Computed values

Q: What does DFT (PBE) give for the (100) surface plane of Pd4GeSi in C2/m, monoclinic (13.2-Å-thick slab)?
A: The work function is 4.4 eV.

Q: What does DFT (PBEsol) give for the (010) surface plane of AuCuSn8 in C222, orthorhombic (12.2-Å-thick slab)?
A: The work function is 4.0 eV.

Task: estimate the r2SCAN meta-GGA result for the (010) surface plane of Pt2SeTe3 in Cm, monoclinic (6.0-Å-thick slab).
Answer: work function 5.1 eV

Task: estimate the DFT (PBEsol) result for neutral Ge_Se in a sheet of Ge4S2SeTe (32-site supercell).
Answer: work function 4.4 eV

Task: estimate the RPBE result for the (001) surface plane of AlGaP2 in Pmmn, orthorhombic (14.4-Å-thick slab).
Answer: work function 4.7 eV

Q: What does r2SCAN meta-GGA give for the (11-20) surface plane of TaWN2 in P-6m2, hexagonal (5.8-Å-thick slab)?
A: The work function is 4.6 eV.

Task: estimate the DFT (PBEsol) result for a nanosheet of YI.
Answer: work function 4.4 eV

Q: What does vdW-DF2 give for a nanosheet of ZrVS2Se2 in Pm, monoclinic (2L)?
A: The work function is 5.7 eV.

Q: What does DFT (PBE) give for the (010) surface of orthorhombic NiGe in Pnma (6.9 Å film)?
A: The work function is 4.5 eV.

Q: What does DFT (PBE) give for the (0001) surface of C40 TaSi2 in P6222 (8.8 Å film)?
A: The work function is 4.2 eV.
In experiments on TaSi2 (P6222), the work function is 4.71 eV (298 K).

Task: estimate the WC result for the (11-20) surface plane of V2CP MAX phase in P6_3/mmc, hexagonal (7.6-Å-thick slab).
Answer: work function 4.2 eV

Q: What does DFT-LDA give for the (10-10) surface plane of VMoN2 in P-3m1, trigonal (9.7-Å-thick slab)?
A: The work function is 4.7 eV.

Task: estimate the DFT-LDA result for a nanosheet of CuSe in Pmmn, orthorhombic (4L).
Answer: work function 5.0 eV

Task: estimate the r2SCAN meta-GGA result for the (100) surface plane of W2MoSi6 in C2/m, monoclinic (3.9-Å-thick slab).
Answer: work function 4.8 eV

Task: estimate the DFT (PBE) result for the (100) surface of ZrLi in P4/nmm (7.5 Å film).
Answer: work function 3.1 eV

Task: estimate the DFT (PBEsol) result for the (10-10) surface plane of stage-1 LiC6 (11.2-Å-thick slab).
Answer: work function 5.6 eV

Q: What does PBE+D3 give for a neutral Te vacancy (site 3 of 6) in a sheet of BiSb3Te6 (20-atom cell)?
A: The work function is 4.2 eV.

Q: What does DFT (PBEsol) give for the (001) surface plane of Ru2Rh in C2/c, monoclinic (6.4-Å-thick slab)?
A: The work function is 5.2 eV.

Q: What does DFT (PBE) give for a sheet of TaSe2?
A: The work function is 5.4 eV.

Q: What does DFT (PBEsol) give for the (101) surface plane of Fe2B in I4/mcm, tetragonal (8.0-Å-thick slab)?
A: The work function is 4.4 eV.
Measurements on Fe2B (I4/mcm) find a work function of 3.3 eV.

Q: What does rev-vdW-DF2 give for a nanosheet of ZrTaS2Se2 in Pm, monoclinic (2L) (remark: doubtful)?
A: The work function is 5.4 eV.

Q: What does DFT (PBEsol) give for the (001) surface plane of Ag2Ni3Sn2 in C2/m, monoclinic (14.9-Å-thick slab)?
A: The work function is 4.3 eV.

Q: What does DFT (PBEsol) give for the (110) surface of RuAl2Co in Fm-3m (6.2 Å film)?
A: The work function is 4.8 eV.

Task: estimate the DFT (PBEsol) result for the (010) surface plane of Cu2Al3 in C2/m, monoclinic (8.7-Å-thick slab).
Answer: work function 4.2 eV

Task: estimate the DFT (PBEsol) result for the (110) surface plane of TiVCN in P4/mmm, tetragonal (6.2-Å-thick slab).
Answer: work function 3.6 eV

Q: What does DFT (PBEsol) give for a (010) slab of PtNiSi2 (~12 Å thick, indexed on the ordered crystal's axes, outermost Pt replaced by Co)?
A: The work function is 4.7 eV.

Q: What does r2SCAN meta-GGA give for a (001) slab of CoAl2 (around 8 Å in thickness) (remark: doubtful)?
A: The work function is 3.2 eV.

Q: What does DFT (PBE) give for a nanosheet of PdTaNbSe6 in Cm, monoclinic (2L)?
A: The work function is 5.2 eV.

Q: What does DFT (PBEsol) give for the (110) surface plane of CoAgAl2 in P4/mmm, tetragonal (4.0-Å-thick slab)?
A: The work function is 4.6 eV.

Q: What does DFT (PBE) give for the (110) surface of TiRu2Cu in P4/mmm (8.7 Å film)?
A: The work function is 4.1 eV.

Task: estimate the RPBE result for the (10-10) surface plane of dhcp Pd in P6_3/mmc, hexagonal (7.1-Å-thick slab).
Answer: work function 5.0 eV
As measured, Pd (Fm-3m) has a work function of 5 eV (photoelectric).

Task: estimate the r2SCAN meta-GGA result for the (001) surface plane of CoIr2 in C2/c, monoclinic (6.5-Å-thick slab) (remark: doubtful).
Answer: work function 5.2 eV